With PET-MAD-S 1.6 (machine-learned potential), we obtain for C3HfNbTa (P3m1, no. 156) a bulk modulus of 249 GPa.
Calculations on Se3SnTeZr (P3m1, no. 156) (on the lattice of ZrTiSe3Te) with mBEEF yield a density of states within about 0.2 eV of the Fermi level of 0.230 states/eV per atom.
Calculations on GeHfY (P4/nmm, no. 129) with GGA-PBEsol yield a phonon-limited resistivity at 300 K of 55.6 μΩ cm.
Calculations on AuPt5 (P4/mmm, no. 123) (at 15 GPa) with EAM (force field) yield a volume of 15.1 Å³/atom.
With r2SCAN meta-GGA, we obtain for Al2Ir3Sc (P4/mmm, no. 123) a density of states within about 0.2 eV of the Fermi level of 0.267 states/eV per atom, a Drude plasma energy (in the basal plane) of 3.884 eV, a Drude plasma energy (along c) of 3.248 eV, a resistivity times mean free path, ρλ (mean over directions) of 26.16 10⁻¹⁶ Ω m², a resistivity times mean free path, ρλ (in the basal plane) of 29.65 10⁻¹⁶ Ω m² and a resistivity times mean free path, ρλ (along c) of 21.17 10⁻¹⁶ Ω m².
Calculations on Fe7Ga (I4/mmm, no. 139) with MACE-MPA-0 (machine-learned potential) yield a bulk modulus of 182 GPa.
Calculations on HfSi3CGe3 (Pmm2) with HSE06 hybrid DFT yield a lowest optical phonon at the zone centre (negative if imaginary) of 33.95 cm⁻¹.
Calculations on BrCl2HLi4 (P2/m, no. 10) with PET-OMAD-S+D3(BJ) (machine-learned potential) yield a shear modulus (Hill average) of 24.57 GPa, a Young's modulus (Hill average) of 59.60 GPa, a Poisson's ratio (Hill average) of 0.213, a longitudinal speed of sound in a polycrystal of 5.235 km/s, a transverse speed of sound in a polycrystal of 3.162 km/s and an elastic Debye temperature of 420.4 K.
Calculations on Cl2CuK (R-3m, no. 166) with HSE06+BSE yield a binding energy of the lowest direct exciton of 2.626 eV and an energy of the lowest bright exciton of 3.770 eV.
With r2SCAN meta-GGA, we obtain for rhombohedral perovskite lanthanum gallium oxide (+3.6% biaxial strain in the (0001) plane) (remark: without LO-TO splitting) a highest zone-center phonon frequency of 647 cm-1.
With SevenNet-l3i5 (machine-learned potential), we obtain for Br3FHNa5 (Cm, no. 8) a volume of 22.7 Å³/atom.
Calculations on AlInZr2 (P4/mmm, no. 123) (-1% biaxial strain in the (100) plane) with DFT-LDA yield a volume of 19.2 Å³/atom.
With rVV10, we obtain for GaInTe2 (P3m1, no. 156) (-2.4% biaxial strain in the (0001) plane) a volume of 33.3 Å³/atom.
With r2SCAN meta-GGA, we obtain for Pb3Rh5 (Cmmm, no. 65) (remark: without LO-TO splitting) a highest zone-center phonon frequency of 200 cm-1.
Calculations on AlBi2In5P4 (P3m1, no. 156) with r2SCAN meta-GGA yield a formation energy of -0.22 eV/atom.
Calculations on ZnLaLuSiO6 (R3) with WC yield a formation energy of -2.99 eV/atom.
With r2SCAN meta-GGA, we obtain for Hg3MgS2Se2 (Cmm2, no. 35) a volume of 26.9 Å³/atom.
Calculations on defect chalcopyrite cadmium gallium sulfide (I-4, no. 82) with MACE-MPA-0 (machine-learned potential) yield a lowest optical phonon at the zone centre (negative if imaginary) of 76.94 cm⁻¹.
With optB88-vdW, we obtain for AuInTe2 (P1, no. 1) a calculated band gap of 0.49 eV.
With r2SCAN meta-GGA, we obtain for HfMoNb (Imma, no. 74) a formation energy of -0.09 eV/atom.
Calculations on CNi6Zn2 (Fm-3m, no. 225) with HSE06 hybrid DFT yield a calculated band gap of 0.00 eV.
Calculations on VCu2 (Cmcm) with GGA-PBEsol yield a bulk modulus of 183 GPa.
With SevenNet-l3i5 (machine-learned potential), we obtain for Ru3W (P63/mmc, no. 194) a lowest optical phonon at the zone centre (negative if imaginary) of 55.95 cm⁻¹.
With r2SCAN meta-GGA, we obtain for Ba4FIN2 (R-3m, no. 166) (on the lattice of Ba4N2FBr) (remark: doubtful) a mean electronic relative permittivity of 5.340 and a long-wavelength refractive index (mean over directions) of 2.311.